{"formula": "fluorinated (1̄11) face of monoclinic-phase HfO₂ carrying 18.3 fluorine atoms per square nanometer", "case": "Cl atom (in a molecule with no bond to the surface; bonded to 2 F) of intact adsorbed ClF3, 0.76 nm⁻² coverage", "xc": "PBEsol ΔSCF on r²SCAN+rVV10 geometries", "remark": "its lab check passed, but had no case like this; the surface is metastable, as it has a lower form; partly dissociated, with a bond stretched by over 18%; a bond of the surface opens; less sure, as electrons probably drifted into a level that the hole pulls down; a charge-transfer final state, so the main line may lie higher; functionals disagree widely", "Cl 2p3/2 binding energy (referenced to the vacuum level of the adsorbate-free surface, calibrated to one measured line) [eV]": 211.82}
{"formula": "fluorinated wurtzite ZnO(101̄0) slab, 11.9 F per nm²", "case": "Cl atom (bonded to 2 Zn of the surface) of reacted SiCl4 (split into Cl3Si (on O) and Cl (on Zn)), 0.75 nm⁻² coverage", "xc": "HSE06 ΔSCF on r²SCAN+rVV10 geometries", "remark": "its lab check passed, but had no case like this; the surface is metastable, as it has a lower form; other products may be lower", "Cl 2p3/2 binding energy (referenced to the vacuum level of the adsorbate-free surface, calibrated to one measured line) [eV]": 205.73}
{"formula": "clean C54 TiSi₂(001) surface", "case": "Cl atom (bonded to W) of intact adsorbed WCl5, 0.64 nm⁻² coverage", "xc": "RPBE ΔSCF on r²SCAN+rVV10 geometries", "remark": "its lab check passed, but had no case like this; the thin slab distorts; the surface is metastable, as it has a lower form; at best metastable, as a reacted form is lower; a charge-transfer final state, so the main line may lie higher", "Cl 2p3/2 binding energy (referenced to the Fermi level, calibrated to one measured line) [eV]": 197.48}
{"formula": "OH- and NH-covered beta-phase Si₃N₄(0001) (6.0 and 6.0 per nm², respectively)", "case": "Cl atom (bonded to B; one of 2 alike) of intact adsorbed BCl3, 0.67 nm⁻² coverage", "xc": "r²SCAN ΔSCF on r²SCAN+rVV10 geometries", "remark": "its lab check passed, but had no case like this; the surface is metastable, as it has a lower form; a bond of the surface opens", "Cl 2p3/2 binding energy (referenced to the vacuum level of the adsorbate-free surface, calibrated to one measured line) [eV]": 204.15}